According to r²SCAN, Ag3ScAs2O8 (space group C2/m, #12) (remark: doubtful: two programs disagree under PBEsol) has a calculated energy gap of 1.44 eV.